Simulation summary

Within HSE06 hybrid DFT, an Au dopant on a Mo site (Au_Mo) in α-MoO3 (remark: spin-orbit coupling matters here, and is left out; less sure for a partly filled d or f shell; the host's gap is unsure) is found to have a transition level above valence band (+1/0) of 1.06 eV, a transition level below conduction band (+1/0) of 2.46 eV, a transition level above valence band (0/-3) of 2.55 eV and a transition level below conduction band (0/-3) of 0.97 eV.
Within r²SCAN+rVV10 on rev-vdW-DF2 geometries, an ordered monolayer of the sulfonic acid C6H6O3S (R-SO3H → RSO3* + H*, R = phenyl, H* on a surface anion) on uncoated rutile-phase SnO2(110) (4.66 × 10¹⁴ molecules/cm², 2 per cell) (remark: not checked against measurements; sensitive to the slab's thickness; not every molecule is bonded to the surface) is found to have a reaction energy per molecule (from the uncoated surface and the gas, negative if favourable) of -2.55 eV.
Within rev-vdW-DF2, AlH(CH3)2 on Al/Ni-terminated NiAl(110) + 2.4 dmap/nm² precoverage (1.64 nm² cell, dmap: 1-dimethylamino-2-propoxide) (remark: this method missed its lab check on clean surfaces; the layer rearranges into a higher form than its reference, and a lower one may exist; an adsorbed state may be short-lived; the layer has a lower arrangement that the search missed) is found to have an adsorption energy (negative if bound) of -1.67 eV.
Within HSE06 on r²SCAN geometries, interstitial Ga at the perfect screw dislocation in Si (Fd-3m) (Burgers vector 1/2⟨110⟩, line along ⟨110⟩, core structure: glide set, reconstructed with a double period, one defect per 15.4 Å of line) (remark: not checked against measurements) is found to have a most stable charge state (at the core, Fermi level at mid-gap) of 0.00 e, a most stable charge state (in the bulk, Fermi level at mid-gap) of 1 e, a transition level above the bulk valence band (+1/0, at the core) of 0.48 eV and a transition level above the bulk valence band (0/-1, at the core) of 0.66 eV.